Computed values

r2SCAN meta-GGA predicts that interstitial O in amorphous In-Ga oxide (In:Ga = 3:1) (at a site where it rests at charge 0 as a peroxide ion, with O bonded to In at 2.20 Å, In at 2.24 Å, and O bonded to Ga at 1.89 Å, In at 2.14 Å, Fermi level at the conduction band minimum, against ½O2) (remark: a learned potential made the glass; not checked against measurements, and a related check on crystals missed; one site in one model) has an energy of formation for charge state 0 of 0.61 eV and an energy of formation for charge state -2 of -0.23 eV.

rev-vdW-DF2 predicts that an adlayer of Me-amd on Rh(111) (1.01 nm² cell, Me-amd: N,N'-dimethylacetamidinate) (remark: not checked against measurements; the surface itself rearranges; at best metastable in rev-vdW-DF2; a forced packing, past saturation) has an adsorbate formation energy, averaged over all adsorbates at 5.0/nm², with respect to CH₄(g), NH₃(g) and H₂(g) of 4.95 eV.

DFT (PBEsol) predicts that a 5-atom Sn cluster on Ru(0001), with a quarter layer of O in hcp hollows (2×2) (lowest form found, unreacted with the surface) (remark: the same calculation in r2SCAN+rVV10 missed its lab check) has an energy gain per atom on clustering of isolated adatoms (positive if clustering is favourable) of 0.06 eV, an energy cost of splitting off one atom as an isolated adatom of 0.26 eV and an E_3 + E_2 − EN (adsorbed clusters, N the total number of atoms) of -0.04 eV.

B3LYP-D4/C-PCM gives In(OH)₂(H₂O)-OSn(OH)₃ (solvent: water) (before any attack on the bond shown by the dash) an indium–oxygen separation along the bond to the leaving group of 2.065 angstrom.

ωB97M-V//ωB97X-D3(BJ) gives gaseous FeI2 (name: iron diiodide) (remark: a ground state's spin is unsure) an energy of the relaxed cation relative to the cation at the neutral geometry of -0.10 eV.

rev-vdW-DF2 predicts that CH₃CH(CH₃)NC(CH₃)NC(CH₃)CH₃* + O* → CH₃CH(CH₃)NC(CH₃)NC(CH₂)CH₃* + OH* on Cu(111) (remark: this method missed its lab check) has an activation energy Ea (reference: reactants adsorbed separately) of 0.08 eV.

rev-vdW-DF2 gives I substituting for one Al atom at a depth of 4.2 Å in Al/Ni-terminated NiAl(110) an I height above the topmost atoms of the clean surface of -4.06 angstrom, a displacement Δr of I from its nominal lattice site of 0.10 angstrom, a d_min(I–Ni) of 2.61 angstrom, a d_min(I–Al) of 2.96 angstrom, a Bader charge on I of -0.29 e and a Δr_max (host atoms) of 0.23 angstrom.

r2SCAN meta-GGA predicts that Zr hopping between interstitial positions in anatase titanium dioxide (path: the lowest for long-range travel, charge +4) (remark: not checked against measurements) has a lowest principal value of the elastic dipole difference, saddle point minus orientation-averaged ground state (positive = expansive) of -15.0 eV, a middle eigenvalue of ΔP = P_saddle − ⟨P_ground state⟩, with ⟨ ⟩ the average over orientations (positive for lattice expansion) of -2.9 eV and a max. principal value of the migration dipole tensor, transition state minus orientational average of the ground state (> 0 for expansion) of 6.5 eV.

harmonic transition-state theory on r2SCAN+rVV10//rev-vdW-DF2 gives the reaction Ni(acac)2* + H* → Ni(acac)* + Hacac* on Ni/Si-terminated NiSi(111) (Hacac: acetylacetone (enol), acac: acetylacetonate) (remark: the same calculation in rev-vdW-DF2 missed its lab check on barriers; only an estimate, as no saddle converged) a base-10 logarithm of the per-site reverse rate constant in s⁻¹ at 300 °C and unit coverages of -9.2.

harmonic transition-state theory on RPBE//rev-vdW-DF2 predicts that the reaction CCN* → CN* + C* on Al-terminated Al3Ta(110) (remark: the saddle has no imaginary mode on a rigid slab; the barrier may be too low, as DFT didn't follow the whole path) has a log10 kf(200 °C) in s⁻¹ of -11.3, a log10 kf(300 °C) in s⁻¹ of -7.2, a log10 kf(400 °C) in s⁻¹ of -4.2 and a base-10 logarithm of the per-site reverse rate constant in s⁻¹ at 300 °C and unit coverages of 5.2.

scalar-relativistic CCSD(T) gives the isolated neutral Y–Sb diatomic system (lowest electronic state found, relative to the separate atoms) (remark: not checked against measurements) an E_int at R = 1.5 Å of 36.47 eV, an E_int at R = 1.8 Å of 11.00 eV, an E_int at R = 2 Å of 3.820 eV, an E_int at R = 2.2 Å of -0.006 eV and an E_int at R = 2.4 Å of -1.669 eV.

binary-encounter-Bethe (BEB) theory on Hartree-Fock orbitals with an ωB97M-V threshold predicts that gaseous Si(OtBu)3 (name: tris(tert-butoxo)silicon) (remark: not checked against measurements) has a Maxwellian-averaged ionization rate coefficient at an electron temperature of 2 eV of 8.1e-16 m³/s, a Maxwellian-averaged ionization rate coefficient at an electron temperature of 3 eV of 5.8e-15 m³/s, a Maxwellian-averaged ionization rate coefficient at an electron temperature of 5 eV of 4e-14 m³/s and a Maxwellian-averaged ionization rate coefficient at an electron temperature of 10 eV of 2.3e-13 m³/s.